DFT results

| Crystal | Symmetry | Case | Theory | Result |
|---|---|---|---|---|
| ScZrCoSi<sub>2</sub> | C2/m | - | optB88-vdW | density of states within about 0.4 eV of the Fermi level 0.613 states/eV per atom |
| Mo4S5Se2Te | Pm | sheet, 3 layers | r2SCAN+D3(BJ)-ATM+SOC | cleavage energy 0.35 J/m² |
| MgZn3Ge2Si2O12 | P1 | - | r2SCAN | volume 11.2 Å³ per atom |
| Zr<sub>2</sub>MoAu | P4/mmm | - | HSE06 | calculated band gap 0.00 eV |